Simulation summary

Task: estimate the MACE-MPA-0 (machine-learned potential) result for TiCu2Ga intermetallic (space group Fm-3m).
Answer: cell volume per atom 13.7 Å3/atom

Q: What does GAM give for the (11-20) surface of FeCo4Ni3 intermetallic (space group R3m) (thickness t = 3.7 Å)?
A: The electron work function is 4.23 eV.

Task: estimate the DFT-PBEsol result for YCu2Si2 (yttrium copper silicide) (space group I4/mmm).
Answer: cell volume per atom 15.3 Å3/atom

Task: estimate the DFT (LDA) result for a sheet of Y2O2BrI (space group P4mm) (2 layers).
Answer: hole effective mass m_h* harmonically averaged over directions 0.465 m_e

Q: What does DFT (r2SCAN) give for Mg4La5Ag (space group P4/mmm)?
A: The lattice parameter a is 3.957 Å and the unit-cell parameter c is 19.58 Å.

Task: estimate the r²SCAN+SOC result for HfTi2C2N (space group I4mm).
Answer: cell volume per atom 10.8 Å3/atom

Q: What does DFT (r2SCAN) give for In6NSb2PAs2 (space group Cm)?
A: The cell volume per atom is 27.4 Å3/atom.

Q: What does r²SCAN+SOC give for YbRu2Ge2 (ytterbium ruthenium germanide) (space group I4/mmm) (remark: doubtful: the average over energy may be far from the value at the Fermi level itself, and can even change the other way)?
A: The electronic density of states near the Fermi level (within about 0.2 eV) is 2.933 states/eV per atom.

Task: estimate the HSE12s result for the (0 1 0) surface of Co2AgCu2Al5 intermetallic (space group Cm) (thickness t = 4.0 Å).
Answer: electron work function 4.34 eV

Task: estimate the AM05 result for V2Te3 (vanadium telluride) (space group R-3) (remark: not the ground state).
Answer: electronic density of states near the Fermi level (within about 0.4 eV) 0.989 states/eV per atom, spin polarization ratio near the Fermi energy 56.89 % and highest spin magnetic moment among all atomic sites 1.868 μB

Q: What does DFT (r2SCAN) give for the (10-10) surface of Nb4V2C3 (niobium vanadium carbide) (space group P31m) (thickness t = 13.7 Å)?
A: The electron work function is 3.39 eV.

Q: What does DFT-PBEsol give for Fe-site Ru (site 8 of 8) in Fe8Co5Ni3 intermetallic (space group P4mm) (12.5% Ru substitution)?
A: The electronic density of states near the Fermi level (within about 0.4 eV) is 1.143 states/eV per atom, the spin polarization ratio near the Fermi energy is -53.95 %, the net magnetic moment of the simulation cell (spin only) is 28.83 μB and the highest spin magnetic moment among all atomic sites is 2.750 μB.

Task: estimate the HSEsol result for Cu substituting for Mn (15-fold site) in Mn5Si3 (space group P63/mcm) (1 in 20) (remark: doubtful: the cells may be in different spin or electronic states, so their differences needn't come from the stated change).
Answer: net magnetic moment of the simulation cell (spin only) 59.14 μB

Task: estimate the DFT-PBEsol result for the (1 0 0) surface of CeIr2Ge2 (cerium iridium germanide) (space group P4/nmm) (thickness t = 4.2 Å) (remark: doubtful).
Answer: electronic density of states near the Fermi level (within about 0.2 eV) 0.927 states/eV per atom

Q: What does DFT (r2SCAN) give for the (1 0 0) surface of Ti3Pd7 intermetallic (space group C2/m) (thickness t = 13.7 Å) (remark: doubtful: the average over energy may be far from the value at the Fermi level itself, and can even change the other way)?
A: The electronic density of states near the Fermi level (within about 0.2 eV) is 0.716 states/eV per atom.

Task: estimate the WC result for the (110) surface of CaMgY2 (space group P4/mmm) (5.3 Å film).
Answer: electron work function 2.32 eV